r2SCAN run on CuP [Cmcm] finished: electrons per atom (filled shells, Cu 3d) = 9.7, band centre from the Fermi level (filled shells, Cu 3d) = -3.62 eV, electrons per atom (filled shells, P 3p) = 3.8, band centre from the Fermi level (filled shells, P 3p) = -4.81 eV
r2SCAN run on Sc4CPS2 [P2/m] finished: electrons per atom (filled shells, Sc 3d) = 1.8, band centre from the Fermi level (filled shells, Sc 3d) = -3.48 eV, electrons per atom (filled shells, C 2p) = 3.5, band centre from the Fermi level (filled shells, C 2p) = -2.34 eV, electrons per atom (filled shells, P 3p) = 4.0, band centre from the Fermi level (filled shells, P 3p) = -3.41 eV